DFT results

SnSbBS$_4$ (space group P2$_1$) | r2SCAN+rVV10 | volume: 23.4 Å³/atom
angelellite (Fe$_4$O$_3$(AsO$_4$)$_2$), T = 600 K | r2SCAN+U | cubic forces at classical thermal displacements percent of harmonic: 22 | four phonon percent of heat carrying phonons scattering: 10 | tunnelling percent of conductivity: 20
CaV$_2$O$_5$ (space group Pmmn) | PBEsol+U | electronic permittivity: 4.51 | ionic permittivity: 5.42 | refractive index: 2.12 | birefringence: 0.167 | reflectance below the gap: 0.130 | electronic polarisability: 12.8 Å³ per formula unit
GaAlAsP (space group R3m) | DFT-r2SCAN | vibrational free energy (50 K): 45 meV/atom | vibrational free energy (100 K): 43 meV/atom | vibrational free energy (200 K): 29 meV/atom | vibrational free energy (298 K): 7 meV/atom | vibrational free energy (600 K): -103 meV/atom | vibrational free energy (1000 K): -307 meV/atom
BaCaPtO$_3$ (space group C2/m) | DFT-r2SCAN (remark: without LO-TO splitting) | highest zone-center phonon frequency: 646 cm-1
SnBrCl (space group Pnma), holes | r2SCAN + SOC | highest power factor over relaxation time (300 K): 19 ×10¹⁰ W/(m K² s) | highest power factor over relaxation time (600 K): 36 ×10¹⁰ W/(m K² s) | highest power factor over relaxation time (900 K): 44 ×10¹⁰ W/(m K² s)
SrSn$_2$As$_2$ (space group R$\bar{3}$m) | HSE06 + SOC | undoped Seebeck coefficient (a, 300 K): -165 μV/K | undoped Seebeck coefficient (a, 600 K): -132 μV/K | undoped Seebeck coefficient (a, 900 K): -104 μV/K | undoped Seebeck coefficient (c, 300 K): 73 μV/K | undoped Seebeck coefficient (c, 600 K): 30 μV/K | undoped Seebeck coefficient (c, 900 K): 23 μV/K
Sr$_3$Rh$_8$B$_6$ (space group Fmmm) | r2SCAN + SOC (remark: The undoped crystal's own electrons and holes change the coefficient by 10 μV/K or more up to 10²¹ per cm³ at 300 K, up to 10²¹ at 600 K and up to 10²¹ at 900 K, and the second set's often at heavier doping and lower temperature too. Those values, of which some even have their sign reversed, hang on the overlap, and on giving electrons and holes the same relaxation time. r2SCAN can close a real gap. HSE06 gives these bands no gap) | undoped conductivity over relaxation time (a, 300 K): 230 ×10¹⁸ per Ω m s | undoped conductivity over relaxation time (a, 600 K): 230 ×10¹⁸ per Ω m s | undoped conductivity over relaxation time (a, 900 K): 230 ×10¹⁸ per Ω m s | undoped conductivity over relaxation time (b, 300 K): 200 ×10¹⁸ per Ω m s | undoped conductivity over relaxation time (b, 600 K): 190 ×10¹⁸ per Ω m s | undoped conductivity over relaxation time (b, 900 K): 190 ×10¹⁸ per Ω m s
perovskite BaZrS$_3$ (space group Pnma), conduction electrons | HSE06 + SOC | Seebeck coefficient at 600 K (doping 1e+18 per cm³): -624 μV/K | Seebeck coefficient at 600 K (doping 1e+19 per cm³): -428 μV/K | Seebeck coefficient at 600 K (doping 1e+20 per cm³): -241 μV/K | Seebeck coefficient at 600 K (doping 1e+21 per cm³): -78 μV/K
K$_3$AsSe$_3$ (space group P2$_1$3) | r2SCAN+rVV10 | isochoric specific heat at 298 K: 0.393 J/(g K)
V$_2$GeC MAX phase | DFT-r2SCAN | mean on site force constant (V): 245 N/m | mean on site force constant (Ge): 143 N/m | mean on site force constant (C): 270 N/m
Fe(SeO$_3$)F (space group P2$_1$/c), T = 600 K | r2SCAN+U | cubic forces at classical thermal displacements percent of harmonic: 23 | four phonon percent of heat carrying phonons scattering: 19 | tunnelling percent of conductivity: 24